Simulation summary

| compound | system | theory | remark | cell volume times rms matrix element of the dopant potential between conduction states separated by 1.18 Å⁻¹ and lying 0.00 eV from the band edge [eV Å³] |
|---|---|---|---|---|
| 1.0×10²¹ cm⁻³ Ge-doped SiC (polytype 4H, P63mc, C-site dopant fraction 2.08%) | dopants: neutral and periodic, site: quasi-cubic, neighbors: 4 Si, lattice: undoped r2SCAN, site symmetry: 3m, SOC: off | TASK on r2SCAN geometries | not checked against measurements; another form is close in energy, and other methods may prefer it | 44 |